Computed values

With r2SCAN+rVV10, we obtain for KTbS₂(10-14) covered by hexagonal La(0001) (remark: this method failed a lab check: work of separation) a work of separation per unit area of 0.87 J m-2.

With r2SCAN with HSE06 band edges, we obtain for the Si(100)–CaSi interface, with segregated O (remark: this method failed its lab check) an electron injection barrier of 0.48 eV and a hole injection barrier of 0.64 eV.

Calculations on the InAlAs₂(110)–Er₃Si₅ interface with r2SCAN with HSE06 band edges (remark: this method failed a lab check: a barrier's change between two contacts on one III–V crystal; this method failed a lab check: a barrier's change between two nitrides or other such compounds on Si or Ge; 4f levels left out) yield an electron injection barrier of 0.61 eV and a hole injection barrier of 0.75 eV.

With r2SCAN+rVV10, we obtain for hexagonal MoTe₂(0001) covered by Zr₂Se(010) (remark: this method failed a lab check: work of separation) a work of separation per unit area of 1.06 J m-2.

Calculations on hexagonal MoTe₂(0001) covered by SrCO₃(001) with r2SCAN+rVV10 yield a work of separation per unit area of 0.30 J m-2, a shortest interatomic distance across the interface of 3.21 Å and a dipole potential step across the interface of -0.39 eV.

With r2SCAN+rVV10, we obtain for GaSb(110) covered by KSnAs(10-10) a work of separation per unit area of 0.58 J m-2, a shortest interatomic distance across the interface of 2.71 Å and a dipole potential step across the interface of -1.52 eV.

Calculations on YOF(0001) covered by Ni₃B(010) with r2SCAN+rVV10 (remark: this method failed a lab check: work of separation) yield a work of separation per unit area of 0.85 J m-2.

Calculations on a-Sc₀.₉Al₀.₁O₁.₅ deposited on 1L MoS₂ with dielectric-dependent PBE0 (remark: a learned potential made the glass; this method failed its lab check) yield a calculated Eg,ins of 5.960 eV.

With r2SCAN+rVV10 with HSE06 band edges, we obtain for the TiSi(210)/Ca₄P₂O(001) interface (remark: this method failed a lab check: a barrier's change between two metals on one substrate) an electron injection barrier of 0.54 eV and a hole injection barrier of 1.49 eV.

Calculations on a-HfO₂ with a Co₃Lu metal gate with r2SCAN meta-GGA (remark: a learned potential made the glass; this method failed a lab check: effective work function on HfO₂) yield an effective work function of 3.608 eV.

Calculations on the CdSnAs₂(100)/ZnSnAs₂(100) heterojunction, fit 3 with r2SCAN+rVV10 with dielectric-dependent hybrid r2SCAN band edges (remark: not checked against measurements) yield a valence band lineup (CdSnAs₂ measured from ZnSnAs₂) of -0.04 eV and a conduction band lineup (CdSnAs₂ measured from ZnSnAs₂) of -0.48 eV.

With r2SCAN with hybrid band edges, we obtain for a-Sc₀.₇Si₀.₃O₁.₄₁N₀.₁₆ deposited on Ge (remark: a learned potential made the glass; this method failed its lab check) a CBO (barrier for electrons) of 2.666 eV and a VBO (barrier for holes) of 2.61 eV.

Calculations on Pt₃Sn(111) on Hf-terminated SrHfO₃(010) with r2SCAN+rVV10 yield an equilibrium interface separation deq of 2.27 Å.

With r2SCAN+rVV10, we obtain for Cu₂SiSe₃(010) covered by Cu₃Ge(001) a shortest interatomic distance across the interface of 2.34 Å and a dipole potential step across the interface of -0.15 eV.

With r2SCAN+rVV10 with HSE06 band edges, we obtain for Fm-3m K2PdCl6(110) on Fd-3m Ag2MoO4(110) a valence band lineup (K₂PdCl₆ measured from Ag₂MoO₄) of -0.88 eV and a conduction band lineup (K₂PdCl₆ measured from Ag₂MoO₄) of -2.24 eV.

Calculations on a-Al₂O₃ with a crystalline TaW metal gate, interfacial oxygen 4.5 nm⁻² with r2SCAN meta-GGA (remark: a learned potential made the glass; this method failed its lab check) yield an effective work function of 4.056 eV.

Calculations on NbFeSb(110) covered by ZnGa₂O₄(110) with r2SCAN+rVV10 yield a work of separation per unit area of 2.29 J m-2, a shortest interatomic distance across the interface of 1.91 Å and a dipole potential step across the interface of 0.78 eV.

With r2SCAN+rVV10, we obtain for P-6m2 NbN(10-10) on P21/c Ag2SiS3(001) a shortest interatomic distance across the interface of 2.29 Å and a dipole potential step across the interface of -0.08 eV.

Calculations on the La₂SiO₅(100)/Ca₂ZnN₂(001) heterojunction with r2SCAN+rVV10 with HSE06 band edges yield a valence band lineup (La₂SiO₅ measured from Ca₂ZnN₂) of -3.33 eV and a conduction band lineup (La₂SiO₅ measured from Ca₂ZnN₂) of 1.31 eV.

Calculations on Au(111) on B-terminated Mo₂B(001) with r2SCAN+rVV10 yield an interface separation energy of 2.73 J m-2, a work of adhesion Wad (at most 2γ_metal) of 2.45 J m-2, a contact angle θ of 0 degrees and an equilibrium interface separation deq of 1.74 Å.

With r2SCAN with HSE06 band edges, we obtain for the ZnO(10-10)–YB₂ interface (remark: this method failed its lab check) an electron injection barrier of -0.38 eV and a hole injection barrier of 2.88 eV.

Calculations on the AlN(0001)–Pt₃In interface with r2SCAN meta-GGA yield an interface energy of 1.87 J m-2.

With HSE06 with spin–orbit coupling, we obtain for the SiGe (Ge content 93.75%)/HgZnSe (Hg content 12.5%) heterojunction on a (110) Ge substrate (remark: this method failed a lab check: barrier for electrons) a conduction band lineup (Hg₀.₁₂₅Zn₀.₈₇₅Se measured from Si₀.₀₆₂₅Ge₀.₉₃₇₅) of -0.090 eV.

With r2SCAN+rVV10 with HSE06 band edges, we obtain for the Ir(100)/Pb₂ZrTiO₆(110) [perovskite (100)] interface (remark: this method failed a lab check: a barrier's change between two metals on one substrate) a hole injection barrier of 1.81 eV.